Crystal & Space group & Functional & Mean atomic volume [Å³/atom] \\
\hline
cubic Laves phase LaAl2 & Fd-3m & PW91 & 22.7 \\